Calculated properties

monoclinic Pd3Co5Si8 [Cm] (uniaxial [100] strain of +2%) was studied in DFT (PBE), where its mean density of states in a window of roughly ±0.4 eV centred on E_F equals 0.343 states/eV per atom, its E_strained − E_unstrained equals 2.777 meV/atom and its axial stress under uniaxial loading (tensile positive) equals 3.498 GPa.

trigonal GaB5N5As [P3m1] was studied in r2SCAN+rVV10, where its mean density of states in a window of roughly ±0.4 eV centred on E_F equals 0.276 states/eV per atom.

Within DFT (r2SCAN), orthorhombic NbW2TiO8 [Cmmm] is found to have a mean density of states in a window of roughly ±0.4 eV centred on E_F of 0.408 states/eV per atom.

Within DFT (r2SCAN), Nb2WMoS8 [Pmm2] is found to have a mean density of states in a window of roughly ±0.4 eV centred on E_F of 0.398 states/eV per atom.

trigonal Nb7CrN8 [P-3m1] was studied in DFT (PBEsol), where its mean density of states in a window of roughly ±0.4 eV centred on E_F equals 0.389 states/eV per atom.

monoclinic HfTa2C3 [C2/m] was studied in LAK, where its mean density of states in a window of roughly ±0.4 eV centred on E_F equals 0.242 states/eV per atom.

Within DFT (PBE), orthorhombic Hf2VN3 [Immm] (spin polarisation off) is found to have a mean density of states in a window of roughly ±0.4 eV centred on E_F of 0.521 states/eV per atom.

TaNbW2Se8 [Pmm2] (-3.6% biaxial strain in the (010) plane, other dimensions held) was studied in PBE+D3(BJ), where its mean density of states in a window of roughly ±0.4 eV centred on E_F equals 0.421 states/eV per atom, its E_strained − E_unstrained equals 39.99 meV/atom and its mean in-plane stress σ_∥ (positive = tensile) equals -9.089 GPa.

Within DFT (PBEsol), PtPd2NiSi4 [Pm] (+2.25% shear strain between [001] and [010]) is found to have a mean density of states in a window of roughly ±0.4 eV centred on E_F of 0.283 states/eV per atom, an E_strained − E_unstrained of 2.102 meV/atom and a shear stress of 2.154 GPa.

orthorhombic NbSn2 [Fddd] (uniaxial [010] strain of -0.5%) was studied in DFT (LDA), where its mean density of states in a window of roughly ±0.4 eV centred on E_F equals 0.517 states/eV per atom, its E_strained − E_unstrained equals 0.234 meV/atom and its axial stress under uniaxial loading (tensile positive) equals -0.730 GPa.

Within rev-vdW-DF2, ScB2N3 [P63/mmc] is found to have a mean density of states in a window of roughly ±0.4 eV centred on E_F of 0.229 states/eV per atom.

tetragonal Ba3ZrTi2Se9 [P4mm] (+1.2% (100) biaxial strain) was studied in DFT (PBE), where its mean density of states in a window of roughly ±0.4 eV centred on E_F equals 0.249 states/eV per atom.